Crystal, Space group, Theory, Result
Pd2Cu2Au3, C2/m, r²SCAN, interband ε2 (3 eV) 10; interband ε2 (5 eV) 5.1
C8H6Br2Cl2CuN4, P21/c, HSE06, theoretical least direct gap 2.69 eV